Computed values

Q: What does PBEsol on rescaled r2SCAN geometries give for the pair formed by an off-center O_Ir substitutional defect and an interstitial N atom in Ir (space group Fm-3m) (108 atoms in the defect-free supercell) (remark: not checked against measurements; may include binding to the vacancy beside O; the interaction reaches far, so further shells and periodic images may matter; only an order of magnitude, with no vibrational entropy)?
A: The log10 of the equilibrium association constant K = [XY]/([X][Y]) in dilute solution at 100 °C (pair and free-solute concentrations per host atom) is 12.9 and the log10 of the equilibrium association constant K = [XY]/([X][Y]) in dilute solution at 400 °C (pair and free-solute concentrations per host atom) is 7.1.

Task: estimate the r2SCAN ΔSCF on r2SCAN+rVV10 geometries result for an Al atom (bonded to O and 2 C, and to 2 Rh of the surface) of intact adsorbed AlMe2(OiPr) on bare Rh(111) surface (adsorbate coverage of 1.01 per nm²) (remark: not checked against measurements; partly dissociated, with a bond stretched by over 18%; at best metastable, as a reacted form is lower).
Answer: core-level Al 2p3/2 binding-energy shift (relative to Al bonded to O and 2 C in gaseous AlMe2(OiPr), after adding the adsorbate-free surface's work function) -1.52 eV, initial-state part of the Al 2p3/2 shift (relative to Al bonded to O and 2 C in gaseous AlMe2(OiPr), after adding the adsorbate-free surface's work function) 1.31 eV and final-state (screening) part of the Al 2p3/2 shift (relative to Al bonded to O and 2 C in gaseous AlMe2(OiPr), after adding the adsorbate-free surface's work function) -2.83 eV

Q: What does ωB97X-D3(BJ) give for gaseous SiH(NSi2H6) (name: (disilylamido)hydridosilicon)?
A: The energy of zero-point vibrations is 1.787 eV.

Task: estimate the r2SCAN on r2SCAN+rVV10 geometries result for a Ti atom (in Cl3Ti; bonded to 3 Cl, and to 2 O of the surface) of the adsorbed product of the step O-H* + TiCl4 → O-TiCl3* + HCl on surface-hydroxylated anatase TiO2(001) (4.7 OH_t/nm²) (adsorbate coverage of 0.78 per nm²) (remark: the real surface's full reconstruction is left out; the product may have lower forms; less sure, as electrons probably drifted into a level that the hole pulls down).
Answer: q_Bader(Ti) with the core hole (hole charge included) 1.89 e and Bader electrons gained by the adsorbate upon core-hole creation (overestimates the charge transfer) 0.52

Q: What does LAK on r2SCAN geometries give for a Ga atom (bonded to 6 O at 1.99 to 2.20 Å) in amorphous multicomponent oxide with In, Ga and Zn cations in a mole ratio of 1:3:2 (no defects, quench #5) (remark: such values missed their lab check; a learned potential made the glass)?
A: The ⁷¹Ga QCC (C_Q) is 9.4 MHz.

Task: estimate the PBEsol result for the antipolar Pbca phase of HfO2 with 12.5% of the cations replaced by Ce, layer by layer, in adjacent cation planes normal to the b axis of the ferroelectric phase (variable-cell relaxation to zero stress, Hf28Ce4O64 supercell).
Answer: shortest pseudocubic lattice parameter 5.056 Å, median of the three pseudocubic lattice parameters 5.099 Å and longest pseudocubic lattice constant 5.250 Å

Task: estimate the CCSD(T)//PBE0-D3(BJ) result for the gas-phase reaction cyclo[C(CH3)CH2CH2CHCHCH] → cyclo[C(CH2)CH2CHCHCHCH] + H2 (remark: not checked against measurements).
Answer: heat of reaction, ΔH, at 298 K 115.2 kJ mol⁻¹

Q: What does DD-r2SCAN give for oxygen at the phosphorus position in zincblende InP (space group F-43m) (ground-state configuration in each charge state)?
A: The (0/+1) thermodynamic transition level above the valence band edge is 1.16 eV, the linear pressure coefficient of ε(+1/0) − E_VBM is 4 meV/GPa and the linear pressure coefficient of E_CBM − ε(+1/0) is 83 meV/GPa.

Task: estimate the PBE0-D3(BJ)//ωB97X-D3(BJ) result for the gas-phase dissociation GaMe2(CH2Ph) → GaMe2 + CH2Ph (remark: not checked against measurements).
Answer: dissociation energy at 0 K 2.63 eV

Q: What does r2SCAN-D4/SMD//B3LYP-D4 give for Si–O bond scission by OH⁻(aq) in the As-doped oxide cluster model SiF3-OAs(OH)2 (plus 3 explicit H2O, etchant conc. 1 M, proceeding associatively) (remark: this method missed its lab check)?
A: The free energy of the pre-reaction complex with respect to the isolated reactants at 25 °C is -23.7 kJ mol⁻¹, the ΔG_TS1 referenced to the separate reactants (Si–O bond making and H transfer, T = 25 °C) is -5.7 kJ mol⁻¹, the ΔG of the first intermediate (adduct) vs. separated reactants at 25 °C is -73.2 kJ mol⁻¹, the Gibbs energy of the Si–O bond-forming transition state (TS2) at 25 °C measured from the reactants at infinite separation is -36.7 kJ mol⁻¹, the ΔG(separated reactants → adduct Int2) at 25 °C is -44.7 kJ mol⁻¹ and the Gibbs free energy of TS3 (3 H transfers) relative to the separated reactants at 25 °C is -23.7 kJ mol⁻¹.

Q: What does LAK ΔSCF on r2SCAN geometries give for an O atom (neighbours Ga at 1.85 Å (which has 4 O), Zn at 1.90 Å (4 O), Zn at 1.97 Å (4 O)) in amorphous In-Ga-Zn oxide (In:Ga:Zn = 1:1:4) (defect-free, quenched sample 2) (remark: not checked against measurements; a learned potential made the glass)?
A: The O 1s core-level binding energy shift relative to the O average in the defect-free film is 0.34 eV.

Task: estimate the DD-PBE0 on HSE06 geometries result for interstitial gold in alpha-quartz SiO2 (charge +2, spin 1/2, about C2 symmetry, nucleus: Si with 4 O at 1.59 to 1.66 Å, 3.33 Å from the atom with the most spin, mean of 2 alike).
Answer: spin density integrated over the atom's Voronoi cell -0.001 electrons

Task: estimate the ωB97M-V//r2SCAN+rVV10 result for the reaction N-H* + Hf(MeCp)2Me(OMe) → N-Hf(MeCp)2Me* + MeOH (Hf(MeCp)2Me(OMe) = methoxo(methyl)bis(methylcyclopentadienyl)hafnium) at a full inhibitor layer of butanal (bound by butanal → C4H8O*; 0.9 per nm²) on amorphous Si3N4 surface with 4.3 NH2 nm⁻² and 4.3 NH nm⁻² (1.16 nm² supercell) (remark: not checked against measurements; its edge-sharing tetrahedra may be unusually reactive; one patch of a glass that a learned potential made; the slab has a lower form).
Answer: energy of the transition state with respect to the separated reactants -0.02 eV, activation barrier from the adsorbed state 1.23 eV, change in transition-state energy on inhibition, inhibited minus uninhibited, most favourable site on each surface 0.16 eV, ΔEr for forming the adsorbed products from the non-interacting reactants -0.74 eV and reaction energy from the separated reactants to the separated products -0.16 eV

Task: estimate the HSE06 result for substitutional nickel in diamond (C) (ground-state configuration in each charge state).
Answer: charge-state +1 relaxation volume, Fermi level pinned to the valence band edge 7.6 Å³, relaxation volume (charge state +1, electron reservoir at the CBM) 8.4 Å³, min. slope of formation energy vs. (001) biaxial tensile strain across orientational variants of the defect, q = +1, EF = VBM -454 meV/%, largest (most positive) strain derivative of the formation energy among defect orientations, (001) biaxial tension, charge state +1, Fermi level at the valence band maximum -360 meV/%, lowest slope of formation energy vs. tensile strain among defect orientations, uniaxial stress along [110], charge +1, Fermi level at the valence band maximum -304 meV/% and max. dE_f/dε over orientations (uniaxial stress ∥ [110], tensile ε > 0, q = +1, EF = E_VBM) -145 meV/%

Q: What does rev-vdW-DF2 on r2SCAN+rVV10 geometries give for the reaction B-O + H2O → B-OH + H-O of one molecule with one B-O bond in borosilicate glass with four B to 15 Si (modelled as Si30B8O72) (at one 1.36 Å bond picked for a low transition state, with the attacked B bonded to 3 O, and the leaving O to 1 B and 1 Si at an angle of 141° to the bond) (remark: the same calculation in r2SCAN+rVV10 missed its lab check on reaction energies; the glass is a bond-switching model)?
A: The reaction energy relative to the gas-phase molecule and the pristine glass (negative = exothermic) is -0.40 eV.

Task: estimate the rev-vdW-DF2 result for the reaction cyclo[CCHCHCHCHCH]* → CHCHCHCHCHC* on Si-terminated C49-TiSi2(021) (axes a < c < b) (remark: this method missed its lab check).
Answer: activation energy from the adsorbed reactant 1.13 eV

Q: What does B2GP-PLYP-D3(BJ)//ωB97X-D3(BJ) give for the production of SiH3O⁻ plus HfCl3 by dissociative attachment of a free electron to vapor-phase HfCl3(OSiH3) (remark: not checked against measurements)?
A: The thermodynamic threshold energy at 0 K is 3.04 eV.

Q: What does transition-state theory on rev-vdW-DF2//r2SCAN+rVV10 give for the reaction PhSH → SPh* + H* (by S-H scission; PhSH = benzenethiol) on pristine W(110) (1.13 nm² slab cell, gas phase at 10 Pa) (remark: this method missed its lab check on sticking probabilities; an upper limit; no saddle was found)?
A: The log10 of the net rate per site in s⁻¹ at 150 °C, ignoring competing reactions is 4.4, the log10 of the net rate per site in s⁻¹ at 250 °C, ignoring competing reactions is 4.3, the log10 of the net rate per site in s⁻¹ at 350 °C, ignoring competing reactions is 4.3 and the log10 of the net rate per site in s⁻¹ at 450 °C, ignoring competing reactions is 4.3.

Task: estimate the r2SCAN+rVV10 result for one H2 molecule in amorphous porous organosilicate (SiCOH) with a 2:3 molar ratio of methyl groups to silicon (Si27C18O45H54 structural model) (at the migration bottleneck of one glass model, centred 2.56 Å from the nearest atom before gas insertion, tightest contact 2.64 Å from guest H to host H) (remark: not checked against measurements; the glass is a bond-switching model).
Answer: activation energy for permeation, from the gas phase to the top of the easiest path through the glass -0.06 eV, diffusion barrier (highest point on the lowest-barrier path through the glass, relative to the lowest-energy site) 0.03 eV and zero-point contribution to the permeation barrier 0.04 eV

Q: What does PBE0-D3(BJ)//ωB97X-D3(BJ) give for the product complex of the gas-phase protolysis Cu(acac)2 + HCl → Cu(acac)Cl + Hacac (doublet; Hacac: acetylacetone (enol), acac: acetylacetonate) (remark: not checked against measurements)?
A: The ΔH_298 with respect to the isolated reactants is -39.4 kJ mol⁻¹.

Task: estimate the DLPNO-CCSD(T)/CBS//B3LYP-D4 plus ωB97M-V/SMD solvation result for the aqueous-phase scission of the Si-C linkage by F⁻ in the SiF3-CH3 cluster representing a low-κ organosilicate dielectric (no further explicit waters, etchant at 1 mol/L, associative path) (remark: this method missed its lab check; no saddle was found, so a constrained structure stands in for it; in ωB97M-V/SMD it lies below a neighboring minimum, so is no barrier from that side; with so few waters the separated reactants lie too high, so the etchant seems too reactive).
Answer: relative Gibbs energy of TS1 (Si-F formation, 25 °C, separated reactants taken as zero) 15.8 kJ mol⁻¹

Q: What does a collision-limit estimate on ωB97M(2)//PBE0-D3(BJ) give for the gas-phase reaction TiCp2Me2 → TiCp2Me + Me (remark: not checked against measurements)?
A: The maximum possible log10 k∞ at 200 °C, k∞ in s⁻¹ is -1.6, the maximum possible log10 k∞ at 300 °C, k∞ in s⁻¹ is 2.0 and the maximum possible log10 k∞ at 400 °C, k∞ in s⁻¹ is 4.5.

Task: estimate the RPBE//rev-vdW-DF2 result for Al(C2H5)(CH3)* → Al(C2H5)* + CH3* on Al-terminated Al3Ta(110) (remark: the saddle has no imaginary mode on a rigid slab).
Answer: activation energy from the adsorbed reactant 0.32 eV

Q: What does HSE06 ΔSCF on r2SCAN+rVV10 geometries give for a C atom (bonded to 3 H and Al) of intact adsorbed AlMe2(OiPr) on hydroxylated m-HfO2(-111) with terminal and bridging OH coverages of 2.3 and 2.3 nm⁻² (adsorbate coverage of 0.76 per nm²) (remark: its lab check passed, but had no case like this)?
A: The binding energy Eb of the carbon 1s level with respect to the vacuum level of the surface without adsorbates (calibrated to one measured line) is 287.88 eV.

Task: estimate the r2SCAN with HSE06 band edges result for potassium at the silicon position in zincblende Ge0.5Si0.5 (remark: a further charge may be stable).
Answer: most positive stable charge 1 e and minimum stable charge q_min -1 e

Task: estimate the ωB97M(2)//PBE0-D3(BJ) result for the gas-phase reaction Nb(NEt2)5 + NH3 → Nb(NH2)(NEt2)4 + HNEt2 (remark: not checked against measurements; the barrier from the reactants' complex may be much higher).
Answer: enthalpy of activation at 298 K (one step, relative to separated reactants) 41.3 kJ mol⁻¹

Q: What does HSE06 give for Zr migration by the vacancy mechanism in hexagonal La2O3 (space group P-3m1) (path: the lowest for long-range travel within one plane, on La's site, paired with a vacancy of La, charge -2) (remark: not checked against measurements)?
A: The migration energy barrier is 1.78 eV.

Q: What does r2SCAN with semicore states give for an O atom (bonded to 4 In at 2.09 to 2.42 Å) in amorphous In-Ga-Zn oxide (In:Ga:Zn = 3:2:1) (defect-free, quenched sample 1) (remark: such values missed their lab check; a learned potential made the glass)?
A: The C_Q (e²qQ/h) of ¹⁷O is 3.05 MHz.

Q: What does harmonic transition-state theory on rev-vdW-DF2 give for the reaction Ta(NH)I* → TaNI* + H* on N-terminated ε-TaN(10-11) (remark: this method missed its lab check on barriers)?
A: The log10 kf(200 °C) in s⁻¹ is 6.0, the log10 kf(300 °C) in s⁻¹ is 7.3, the log10 kf(400 °C) in s⁻¹ is 8.1 and the log10(k_rev/s⁻¹) at 300 °C, per site at unit coverages is 0.6.

Q: What does r2SCAN give for an O atom (bonded to 1 In and 3 Zn; 3.73 Å from the defect) at interstitial H (charge -1; as a hydroxyl; nearest metals Zn at 2.3 Å, Zn at 2.4 Å, In at 2.5 Å, In at 2.7 Å and In at 3.3 Å) in amorphous multicomponent oxide with In, Ga and Zn cations in a mole ratio of 2:1:2 (remark: such values missed their lab check; a learned potential made the glass; metals trap two of the electrons, and in HSE06 such forms are almost never as stable as charge +1; includes a lasting rearrangement of the glass)?
A: The C_Q (e²qQ/h) of ¹⁷O is 1.28 MHz and the EFG tensor asymmetry is 0.20.

Task: estimate the r2SCAN result for an O atom (bonded to 2 In and 1 Zn; to 3 In and 1 Zn without the defect; 2.07 Å from the defect) at interstitial H (charge -1; as a hydroxyl; nearest metals In at 2.4 Å, In at 2.6 Å, Zn at 2.6 Å, In at 2.6 Å and In at 3.3 Å) in amorphous multicomponent oxide with In, Ga and Zn cations in a mole ratio of 2:1:1 (remark: not checked against measurements; a learned potential made the glass; it may ionize in a larger cell; metals trap two of the electrons, and in HSE06 such forms are almost never as stable as charge +1; without the cell's charged background, about 0.2 eV higher per unit of positive charge; with the core hole its sign may differ).
Answer: initial-state O 1s core-level shift (CLS) from the mean O binding energy in the defect-free film -0.53 eV and initial-state contribution to the O 1s binding energy shift, referenced to the same atom with no defect present -0.41 eV

Task: estimate the r2SCAN+rVV10//rev-vdW-DF2 result for Si/Ti-terminated Ti5Si3(0001) with adsorbed CH3Cl (remark: the same calculation in rev-vdW-DF2 missed its lab check; run without spin, with rev-vdW-DF2's change with spin added; the program warned about an electronic state; some starts fell apart, so it may be short-lived).
Answer: binding energy to the surface (negative if bound) -0.82 eV and ΔE_form with CH4, HCl and H2 gases as the energy reference 0.12 eV